Q: What does GGA-PBEsol give for AlCuPt (No. 156)?
A: The C13 is 124.6 GPa, the C33 is 310.2 GPa, the C44 is 60.77 GPa, the directionally averaged bare plasma frequency is 6.994 eV, the intraband plasma energy for polarisation parallel to the basal plane is 6.606 eV and the c-axis Drude plasma frequency is 7.710 eV.